{"compound": "tetragonal intermetallic Ti2Rh", "space_group": "I4/mmm", "method": "hybrid DFT (HSE06)", "electronic density of states near the Fermi level (within about 0.4 eV) [states/eV per atom]": 0.358}
{"compound": "tetragonal SrRu2GeAs", "space_group": "I4mm", "system": "neutral strontium vacancy, cell size N_atoms = 25", "method": "DFT (r2SCAN)", "electronic density of states near the Fermi level (within about 0.4 eV) [states/eV per atom]": 0.515}
{"compound": "monoclinic MgSc2ZrO (magnesium scandium zirconium oxide)", "space_group": "P2/m", "system": "selenium substitutional on oxygen, 1 out of 6", "method": "rev-vdW-DF2", "electronic density of states near the Fermi level (within about 0.4 eV) [states/eV per atom]": 0.676}
{"compound": "monoclinic NaTi5Se8 (sodium titanium selenide)", "space_group": "C2/m", "system": "neutral native sodium interstitial, cell size N_atoms = 28", "method": "HSE12s", "electronic density of states near the Fermi level (within about 0.4 eV) [states/eV per atom]": 0.413}
{"compound": "BaIrSnGe", "space_group": "P4/nmm", "system": "Pd substituting for Ir, 1 in 8", "method": "r2SCAN+D3(BJ)", "electronic density of states near the Fermi level (within about 0.4 eV) [states/eV per atom]": 0.446}
{"compound": "CoPt2", "space_group": "P-62m", "system": "Cu substituting for Pt (12-fold site), 1 in 18", "method": "hybrid DFT (HSE06)", "electronic density of states near the Fermi level (within about 0.4 eV) [states/eV per atom]": 0.319, "spin polarization around the Fermi energy [%]": -20.10, "net μ_spin per cell [μ_B]": 25.68, "largest atomic spin magnetic moment [μ_B]": 2.528}
{"compound": "orthorhombic intermetallic CaMgCu", "space_group": "Pbcm", "system": "neutral interstitial argon atom, cell size N_atoms = 24", "method": "DFT-PBEsol", "electronic density of states near the Fermi level (within about 0.4 eV) [states/eV per atom]": 0.511}
{"compound": "orthorhombic La4GeTe3", "space_group": "Cmmm", "method": "rev-vdW-DF2", "electronic density of states near the Fermi level (within about 0.4 eV) [states/eV per atom]": 0.418}
{"compound": "tetragonal intermetallic CrMnRh6", "space_group": "P4/mmm", "method": "DFT-PBEsol", "electronic density of states near the Fermi level (within about 0.4 eV) [states/eV per atom]": 0.982, "spin polarization around the Fermi energy [%]": 31.86, "largest atomic spin magnetic moment [μ_B]": 2.957}
{"compound": "Fe5Al8", "space_group": "I-43m", "method": "DFT-PBEsol", "electronic density of states near the Fermi level (within about 0.4 eV) [states/eV per atom]": 0.536, "spin polarization around the Fermi energy [%]": -49.70, "largest atomic spin magnetic moment [μ_B]": 1.821}
{"compound": "rhombohedral Ta2WB6 (tantalum tungsten boride)", "space_group": "R-3m", "method": "MS2", "electronic density of states near the Fermi level (within about 0.4 eV) [states/eV per atom]": 0.339, "ΔE_mix vs. P6/mmm TaB2 and P6/mmm WB2 [meV atom⁻¹]": -0.764}
{"compound": "orthorhombic SnIn2GeP4", "space_group": "Fmm2", "system": "neutral indium antisite on the tin site, cell size N_atoms = 32", "method": "r2SCAN+D3(BJ)-ATM", "electronic density of states near the Fermi level (within about 0.4 eV) [states/eV per atom]": 0.140}